{"compound": "TiSnS4", "system": "sheet", "method": "LDA", "work function φ [eV]": 6.29}